Calculations on ordered Ta0.5Nb0.5RuCu2 (space group Pmm2, No. 25) with MACE-MPA-0 (machine-learned potential) (remark: without LO-TO splitting) yield an ω_max(Γ) of 223 cm-1.

With rSCAN, we obtain for CaPbCl4 (space group C2/m) a conduction-band effective mass of 0.95 m0.